Computed values

| formula | space group | theory | volume [Å³ per atom] |
|---|---|---|---|
| HfTiCrSi2 | Cmmm | SG4 | 14.8 |
| ZrNbMo2Cr4C4 | I4mm | HSE06 | 11.3 |